First-principles data

At the TM level, Ni2GeSb in P-6m2 shows a formation energy of -0.3 eV/atom.
According to HSE, Ba2Rh2Zn in Immm (remark: doubtful: it includes the strain energy of another functional's geometry) has a formation energy of -0.4 eV/atom.